DFT results

When the Mo_Si defect in 4H-SiC [#186] (4H, k site of the Si sublattice, charge state -1 with S = 3/2, near-Cs symmetry) is calculated with r2SCAN on HSE06 geometries, the net spin on all the C atoms is 0.52 electrons, the net spin on all the Mo atoms is 1.86 electrons and the net spin on all the Si atoms is 0.63 electrons.